Calculated properties

Compound, Space group, Theory, Result
Co6UGe6, P6/mmm, r²SCAN, mean Bader charge (U) 1.39 e; mean Bader charge (Co) -0.16 e; mean Bader charge (Ge) -0.07 e
LaPdAs, P63/mmc, r²SCAN, nearest neighbours (Pd–As) 2.54 Å; nearest neighbours (La–As) 3.24 Å